Calculated properties

Task: estimate the PBEsol result for AgTe₂Se (I4/mmm) (remark: doubtful: the cell and its end members may not have kept one structure).
Answer: energy relative to the composition-weighted average of AgTe₃ and AgSe₃ in their Im3̄m forms -25.53 meV per atom

Task: estimate the revPBE+D3(BJ) result for AgTeSe2 (I4/mmm) (remark: doubtful: the cell and its end members may not have kept one structure).
Answer: energy relative to the composition-weighted average of AgTe₃ and AgSe₃ in their Im3̄m forms -20.73 meV per atom